{"formula": "rhombohedral molybdenum disulfide", "case": "2D form, 2L", "xc": "PBE+D3(BJ)", "remark": "doubtful", "CBM depth below vacuum [eV]": 4.11, "measured": "MoS2 (P63/mmc): electron affinity 4 eV"}
{"formula": "alpha-vanadium pentoxide(010) surface", "sg": "Pmmn, No. 59", "case": "17.5 Å thick", "xc": "revTPSS", "CBM depth below vacuum [eV]": 5.51, "measured": "V2O5 (Pmmn): electron affinity 6.46 eV"}
{"formula": "Ga2Al3NP4", "sg": "Cm, No. 8", "xc": "SevenNet-0 (machine-learned potential)", "remark": "without LO-TO splitting", "highest Γ-point phonon frequency [cm^-1]": 522}
{"formula": "TaNiAl2(100) surface", "sg": "I-4m2, No. 119", "case": "3.7 Å thick", "xc": "WC", "remark": "doubtful", "density of states within about 0.2 eV of the Fermi energy [states/eV per atom]": 0.510}